We ran hybrid DFT (HSE06) on NaPd2GaSe4 (P4/nmm) and found that its enthalpy of formation is -0.69 eV/atom.